## La3Au5Zn6 in Immm
DFT (r2SCAN) results
real part of the dielectric function at 633 nm: -9.2
imaginary part of the relative permittivity at 633 nm: 18

## Pd3Au2Sn8 in Cmmm
DFT (r2SCAN) results
real part of the dielectric function at 633 nm: -17
imaginary part of the relative permittivity at 633 nm: 15

## YPd7As2 in I4/mmm
DFT (r2SCAN) results
real part of the dielectric function at 633 nm: 3.9
imaginary part of the relative permittivity at 633 nm: 25

## Zr4SiAs in P4/mcc
DFT (r2SCAN) results
real part of the dielectric function at 633 nm: 0.47
imaginary part of the relative permittivity at 633 nm: 22

## ordered YSn0.5Ge0.5 in P21/m
DFT (r2SCAN) results
real part of the dielectric function at 633 nm: 9.0
imaginary part of the relative permittivity at 633 nm: 13

## YScPdCu in F-43m
DFT (r2SCAN) results
real part of the dielectric function at 633 nm: -5.5
imaginary part of the relative permittivity at 633 nm: 8.8

## PbY5Te4 in I4/m
r2SCAN+rVV10 results
real part of the dielectric function at 633 nm: 6.0
imaginary part of the relative permittivity at 633 nm: 7.9

## SrIrSi2 in Cmcm
DFT (r2SCAN) results
real part of the dielectric function at 633 nm: -1.5
imaginary part of the relative permittivity at 633 nm: 10

## Sc6GeAs3P2 in C2/m
DFT (r2SCAN) results
real part of the dielectric function at 633 nm: 6.9
imaginary part of the relative permittivity at 633 nm: 11

## Ti4Mn3Rh in Pmmm
DFT (r2SCAN) results
real part of the dielectric function at 633 nm: 2.6
imaginary part of the relative permittivity at 633 nm: 22

## Ti6Ga5Al in C2/m
DFT (r2SCAN) results
real part of the dielectric function at 633 nm: 2.5
imaginary part of the relative permittivity at 633 nm: 17

## Au7Zn2Ga2 in Imm2
DFT (r2SCAN) results
real part of the dielectric function at 633 nm: -17
imaginary part of the relative permittivity at 633 nm: 15

## Ba2MgPd4Sb3 in P-4m2
DFT (r2SCAN) results
real part of the dielectric function at 633 nm: -3.8
imaginary part of the relative permittivity at 633 nm: 9.4

## Hf3ZrCN3 in Pm-3m
DFT (r2SCAN) results
real part of the dielectric function at 633 nm: -10
imaginary part of the relative permittivity at 633 nm: 3.0

## Y6As2P3Se in C2/m
DFT (r2SCAN) results
real part of the dielectric function at 633 nm: 9.7
imaginary part of the relative permittivity at 633 nm: 7.3

## SrMg7Al5 in Imm2
DFT (r2SCAN) results
real part of the dielectric function at 633 nm: -25
imaginary part of the relative permittivity at 633 nm: 22